CuAsN2 [P1] | WC | theoretical band gap Eg 0.0 eV
Zr4NbGa3 [I4/mmm] | SG4 | theoretical band gap Eg 0.0 eV
Cs4Ca4AsPSb2 [Ama2] | HSE06 hybrid DFT | theoretical band gap Eg 2.2 eV
BaNiCl6 [R-3m] | M06-SX | theoretical band gap Eg 1.5 eV
Mg2RhAl3 [R-3m] | r2SCAN meta-GGA | theoretical band gap Eg 0.0 eV
In6Al2P3As5 [R3m] | HSE06 hybrid DFT | theoretical band gap Eg 1.0 eV
C2H7N3O2 [P-1], at 4 GPa | rVV10 | theoretical band gap Eg 3.3 eV
Hg4ZnSeTe4 [I-4m2], +2% isotropic strain within the (001) plane | SOGGA | theoretical band gap Eg 0.0 eV
Li2BaSiSTeSe2 [Cm] | HSEsol | theoretical band gap Eg 2.4 eV
Li2ReI6 [P-31m] | HSE06 hybrid DFT (remark: not the ground state) | theoretical band gap Eg 2.0 eV
Mg2HfZrSb4 [P2/m] | DFT-LDA | theoretical band gap Eg 0.0 eV
Mo2AuSe4 [Fd-3m] | r2SCAN+rVV10 (remark: not the ground state) | theoretical band gap Eg 0.0 eV
MnOs6Ga [P-6m2] | DFT-LDA | theoretical band gap Eg 0.0 eV
Hf2TaC2N [Imm2] | AM05 | theoretical band gap Eg 0.0 eV
Ca2Ag8BiSb [P-4m2], strained +2.25% in shear between [100] and [001] | HSE06 hybrid DFT | theoretical band gap Eg 0.0 eV
Mg2AuAlTe4 [I-42m] | HSE06 hybrid DFT | theoretical band gap Eg 2.0 eV